{"compound": "CdHgCa2Se4", "space_group": "#121", "system": "temperature: 300", "method": "DFT (r2SCAN)", "r2SCAN-BTE phonon thermal conductivity at 300 K, maximised over all directions [W/m-K]": 1.24, "direction-averaged phonon thermal conductivity of the isotopically pure crystal at 300 K from the Boltzmann transport equation with r2SCAN [W/m-K]": 1.06, "r2SCAN BTE 4ph share of heat-carrying phonon scattering at T = 300 K [%]": 25.0, "phonon mean-free-path at a normalised accumulated thermal conductivity of 0.5 at 300 K (Peierls–Boltzmann equation, r²SCAN) [nm]": 9.1, "phononic thermal conductivity κ_ph parallel to the crystallographic a axis at 300 K from the BTE at the r2SCAN level [W/m-K]": 1.24, "b-axis lattice thermal conductivity at 300 K from the Boltzmann transport equation with r2SCAN [W/m-K]": 1.24}
{"compound": "LaHo3S6", "space_group": "P21/m", "method": "DFT (r2SCAN)", "r2SCAN-BTE phonon thermal conductivity at 300 K, maximised over all directions [W/m-K]": 4.31}
{"compound": "wurtzite MgSe", "space_group": "P63mc", "system": "temperature: 300, grain: 1", "method": "DFT (r2SCAN)", "r2SCAN-BTE phonon thermal conductivity at 300 K, maximised over all directions [W/m-K]": 27.44, "direction-averaged phonon thermal conductivity of the isotopically pure crystal at 300 K from the Boltzmann transport equation with r2SCAN [W/m-K]": 27.38, "r2SCAN BTE 4ph share of heat-carrying phonon scattering at T = 300 K [%]": 18.5, "phonon mean-free-path at a normalised accumulated thermal conductivity of 0.5 at 300 K (Peierls–Boltzmann equation, r²SCAN) [nm]": 87.0, "phononic thermal conductivity κ_ph parallel to the crystallographic a axis at 300 K from the BTE at the r2SCAN level [W/m-K]": 23.52, "b-axis lattice thermal conductivity at 300 K from the Boltzmann transport equation with r2SCAN [W/m-K]": 23.52}
{"compound": "Ag2GaAlTe4", "space_group": "I-4", "method": "r2SCAN+rVV10", "r2SCAN-BTE phonon thermal conductivity at 300 K, maximised over all directions [W/m-K]": 1.60}
{"compound": "wolframite-type gallium tantalate", "space_group": "#13", "method": "DFT (r2SCAN)", "r2SCAN-BTE phonon thermal conductivity at 300 K, maximised over all directions [W/m-K]": 11.76}
{"compound": "In2CuPS2", "space_group": "#119", "method": "DFT (r2SCAN)", "r2SCAN-BTE phonon thermal conductivity at 300 K, maximised over all directions [W/m-K]": 8.70}
{"compound": "Hf7CeO16", "space_group": "#1", "method": "DFT (r2SCAN)", "r2SCAN-BTE phonon thermal conductivity at 300 K, maximised over all directions [W/m-K]": 6.45}
{"compound": "Janus SnSeS", "space_group": "P3m1", "method": "r2SCAN+rVV10", "r2SCAN-BTE phonon thermal conductivity at 300 K, maximised over all directions [W/m-K]": 11.95}